{"compound": "monoclinic RbPa₃S₆", "space_group": "P2₁/m", "method": "r²SCAN+rVV10", "magnetic moment per atom [μ_B/atom]": 0.40}